| Formula | Space group | System | Theory | Remark | Result |
|---|---|---|---|---|---|
| Co₈Mn₃FeGa₄ | Pm3̄m, #221 | - | PBEsol | - | density of states within about 0.4 eV of the Fermi level 0.616 states/eV per atom; spin polarisation near the Fermi level 48.65 %; shear modulus (Hill average) 94.73 GPa; Young's modulus (Hill average) 248.4 GPa; elastic constant C11 277.5 GPa; elastic constant C12 190.4 GPa |
| Pt₂BiN₃ | P2₁, #4 | - | LDA | - | density of states within about 0.4 eV of the Fermi level 0.292 states/eV per atom |
| MgCo₂AsP | Fmm2, #42 | ordered I4mm structure | PBEsol | - | density of states within about 0.4 eV of the Fermi level 0.626 states/eV per atom |
| PdAu₂In₆ | C2/m, #12 | ordered Immm structure | PBEsol | - | density of states within about 0.4 eV of the Fermi level 0.342 states/eV per atom |
| MnGaSn | I4/mmm, #139 | nonmagnetic calculation | r2SCAN | - | density of states within about 0.4 eV of the Fermi level 0.874 states/eV per atom; energy relative to the ferromagnetic start 984.9 meV per Mn atom |
| Mg₂CdSnSe₄ | Pmm2, #25 | - | HSE06 | - | density of states within about 0.4 eV of the Fermi level 0.055 states/eV per atom |
| LaSbS | Pmmn, #59 | fixed LaAsS cell | PBEsol | doubtful | density of states within about 0.4 eV of the Fermi level 0.102 states/eV per atom |
| MgAl₂Nb₆C₃ | Cm, #8 | Cm atomic arrangement with 67% mixed pairs | MS-PBEl | - | density of states within about 0.4 eV of the Fermi level 0.373 states/eV per atom |
| cubic PdSe₂ | - | - | r2SCAN | - | density of states within about 0.4 eV of the Fermi level 0.542 states/eV per atom |
| Sc6CuTeSe | P-62m | - | rMS-RPBEl | - | density of states within about 0.4 eV of the Fermi level 1.038 states/eV per atom |
| TaNbWMo | P4₂22, #93 | - | TM | - | density of states within about 0.4 eV of the Fermi level 0.747 states/eV per atom |
| NbMo₃Se₅Te₃ | P3m1, #156 | - | HSE06+D3(BJ) | - | density of states within about 0.4 eV of the Fermi level 0.089 states/eV per atom; spin polarisation near the Fermi level -32.68 %; largest spin moment on one atom 0.581 μB |
| Sb₄SeS | P3̄m1, #164 | - | optPBE-vdW | - | density of states within about 0.4 eV of the Fermi level 0.533 states/eV per atom |
| InSb3Al4N8 | R3m | on the lattice of InGa3Al4N8 | PBEsol | - | density of states within about 0.4 eV of the Fermi level 0.195 states/eV per atom |
| Ag2FeCuP2O8 | P-4 | on the lattice of Ag2FeCuAs2O8 | r2SCAN | - | density of states within about 0.4 eV of the Fermi level 0.186 states/eV per atom; spin polarisation near the Fermi level -99.94 %; shear modulus (Hill average) 24.63 GPa; Young's modulus (Hill average) 62.94 GPa; elastic constant C11 131.6 GPa; elastic constant C12 50.10 GPa |
| Rh2AgGe | Fm-3m | - | SCAN | - | density of states within about 0.4 eV of the Fermi level 0.483 states/eV per atom |
| Mo₃VS₈ | Pmm2, #25 | - | r2SCAN+rVV10 | - | density of states within about 0.4 eV of the Fermi level 0.268 states/eV per atom; shear modulus (Hill average) 37.74 GPa; Young's modulus (Hill average) 92.97 GPa; Poisson's ratio (Hill average) 0.232 |
| SnPt₂MoS₈ | P2/m, #10 | fixed SnPt₂MoSe₈ cell | rev-vdW-DF2 | - | density of states within about 0.4 eV of the Fermi level 0.375 states/eV per atom |
| Cr₃Mo₃Si₂ | R3̄, #148 | 5 GPa | OFR2 | - | density of states within about 0.4 eV of the Fermi level 0.597 states/eV per atom |
| Fe2Co5Ni5 | C2/m | -1% biaxial strain in the (010) plane | r2SCAN | - | density of states within about 0.4 eV of the Fermi level 0.797 states/eV per atom; spin polarisation near the Fermi level -66.85 %; largest spin moment on one atom 2.975 μB |
| triclinic CuWO₄ | - | (001) biaxial strain, ε = +1.2% | r2SCAN | - | density of states within about 0.4 eV of the Fermi level 0.355 states/eV per atom; energy relative to the unstrained cell 2.051 meV/atom; mean in-plane stress, positive in tension 2.654 GPa |
| Ru₅Co₂Ni₅ | C2/m, #12 | fixed Fe₅Co₂Ni₅ cell | r2SCAN | - | density of states within about 0.4 eV of the Fermi level 1.101 states/eV per atom; spin polarisation near the Fermi level -6.03 %; largest spin moment on one atom 1.679 μB |
| VPd2Cu | Fmmm | - | r2SCAN | - | density of states within about 0.4 eV of the Fermi level 0.678 states/eV per atom; largest spin moment on one atom 1.827 μB |
| HfPdAgAl | P42/mmc | - | PBEsol | - | density of states within about 0.4 eV of the Fermi level 0.401 states/eV per atom |